Computed values

gas-phase silylation Rh(hfac)(CO)2 + Si2H6 → Rh(SiH3)(CO)2 + SiH3OC(CF3)(CHC(CF3)(O)), hfac: hexafluoroacetylacetonate | ωB97M-V//ωB97X-D3(BJ) | Eckart tunneling coefficient of the highest-lying transition state at 100 °C 1 | Eckart tunneling coefficient of the highest-lying transition state at 200 °C 1 | Eckart tunneling coefficient of the highest-lying transition state at 300 °C 1 | Eckart tunneling coefficient of the highest-lying transition state at 400 °C 1